formula & space group & system & functional & near-Fermi-level density of states (DOS, window half-width ≈ 0.2 eV) [states/eV per atom] \\
\hline
CaMgCu & P4/nmm & (100) surface, 8.5 Å film & r2SCAN & 0.529 \\